Simulation summary

| compound | symmetry | case | measured | theory | remark | result |
|---|---|---|---|---|---|---|
| CuO | Cmce | started as Cmc21 | CuO (C2/c): formation enthalpy = -156.1 kJ/mol, or -0.8089 eV/atom (298 K) | SevenNet-0 (machine-learned potential) | doubtful: it includes the strain energy of another functional's geometry | ΔEf -0.5 eV/atom |
| Au6GeSO8 | I4_1/amd | on the lattice of Ag6GeSO8 | - | r2SCAN | - | DOS near EF (about ±0.4 eV) 0.281 states/eV per atom |
| RuInSe4 | P21/c | - | - | r2SCAN | - | DOS near EF (about ±0.4 eV) 0.396 states/eV per atom |
| HgZnMg2Se4 | Cm | - | - | MACE-MPA-0 (machine-learned potential) | - | mean atomic volume 27 Å^3/atom |